Calculated properties

formula; space group; case; functional; remark; result
P21/c Hf0.5Zr0.5O2 co-doped with 3.12% Y on the cation sublattice and 1.56% F on the anion sublattice; -; zero stress, one Zr16Hf15YO63F special quasirandom structure (SQS); HSE06 on r2SCAN+rVV10 geometries; not checked against measurements; ΔE vs. Pca2_1 -62.7 meV per formula unit
GeSe (amorphous); -; reaction Ge-Ge + H2O → Ge-OH + H-Ge of one molecule with one Ge-Ge bond, cleaving one typical 2.56 Å bond, attacked Ge center with 1 Se and 2 Ge ligands, leaving Ge with 1 Se and 3 Ge, angles to the bond at the leaving atom 98°, 128° and 132°; transition-state theory on r2SCAN+rVV10; "not checked against measurements; a learned potential made the glass; other bonds change too; the attacked bond doesn't fully break; includes a lasting rearrangement of the glass; no tunnelling or back reaction"; "log₁₀ k_eff (effective rate per bond in s⁻¹, equilibrium with 1 bar gas, 400 °C) -6.4; log₁₀ k_eff (effective rate per bond in s⁻¹, equilibrium with 1 bar gas, 900 °C) -1.3"
wurtzite GaN; P63mc; Mn on Ga's site next to P on N's site, charge +2, spin 1, about C3v symmetry, nucleus: Ga with 4 N at 1.91 to 2.02 Å, 2.96 Å from the atom with the most spin, mean of 3 alike; HSE06; -; "⁶⁹Ga nuclear quadrupole coupling eQV_zz/h 29.3 MHz; asymmetry parameter η 0.33; net spin within the atom's Voronoi cell 0.008 electrons; s-orbital spin population in the atom's PAW sphere 0.003 electrons; N_p↑ − N_p↓ in the atom's PAW sphere 0.007 electrons"
interface-adjacent O interstitial in the HfO2/GaN(0001) heterostructure; -; 4.4 Å into the amorphous HfO2 from interface 2, the N face, (000-1), of GaN against HfO2, bonded to 3 Hf + 1 O at charge 0, bonded to 4 Hf at charge -2, Fermi level at the VBM of GaN, against O2 molecules; r2SCAN; "one site in one model; includes a wider rearrangement of the stack; not converged with the cell's size; not checked against measurements"; defect formation energy in charge state 0 0.26 eV